DFT results

crystal & symmetry & system & functional & d_NN(Pb–S) at q = +2 [angstrom] & displacement of Pb from the lattice site in charge state +2 [angstrom] & d_NN(Pb–S) at q = +1 [angstrom] & displacement of Pb from the lattice site in charge state +1 [angstrom] & d_NN(Pb–S) at q = 0 [angstrom] & displacement of Pb from the lattice site in charge state 0 [angstrom] \\
\hline
ordered ZnSe0.25S0.75 & P-43m, cubic & lead substituting for zinc (Pb_Zn), alloy with an ordered atomic arrangement & DD-RSH-CAM & 2.49 & 0.07 & 2.62 & 0.03 & 2.72 & 0.34 \\